Calculated properties

vdW-DF-C09 run on SnWS4 (space group P2/m), at 4 GPa finished: density of electronic states g(E) within roughly 0.2 eV on either side of the Fermi level = 0.301 states/eV per atom
PBEsol run on Co2NiGaN (space group P4/mmm) finished: density of electronic states g(E) within roughly 0.2 eV on either side of the Fermi level = 0.673 states/eV per atom, near-EF spin polarization = -18.81 %, highest spin moment of any atom = 0.697 μB
r²SCAN run on SnReSSe3 (space group P3m1) finished: density of electronic states g(E) within roughly 0.2 eV on either side of the Fermi level = 0.464 states/eV per atom
optB88-vdW run on Fe6PtNi (space group P4/mmm), +2% biaxial strain in the (001) plane, other dimensions held finished: density of electronic states g(E) within roughly 0.2 eV on either side of the Fermi level = 0.953 states/eV per atom, near-EF spin polarization = -65.50 %, highest spin moment of any atom = 2.725 μB
r²SCAN run on HoAuSn (space group F-43m) finished: density of electronic states g(E) within roughly 0.2 eV on either side of the Fermi level = 1.937 states/eV per atom, average Fermi velocity = 1.037 10⁵ m/s, near-EF spin polarization = -86.87 %, highest spin moment of any atom = 3.579 μB
LDA run on B2 YRh (space group Pm-3m) finished: density of electronic states g(E) within roughly 0.2 eV on either side of the Fermi level = 0.549 states/eV per atom, average Fermi velocity = 4.750 10⁵ m/s, G_Hill = 37.53 GPa, VRH Young's modulus = 102.8 GPa, second-order elastic constant C11 = 175.2 GPa, second-order elastic constant C12 = 110.3 GPa
PBE run on Si3Ge2Sn (space group P3m1), +1% uniaxial strain along [0001] finished: density of electronic states g(E) within roughly 0.2 eV on either side of the Fermi level = 0.077 states/eV per atom, strain energy per atom = 0.989 meV atom⁻¹, uniaxial tensile stress (negative in compression) = 1.291 GPa
PBE run on TiW2N3 (space group I4/mmm), on the lattice of ZrW2N3 finished: density of electronic states g(E) within roughly 0.2 eV on either side of the Fermi level = 0.593 states/eV per atom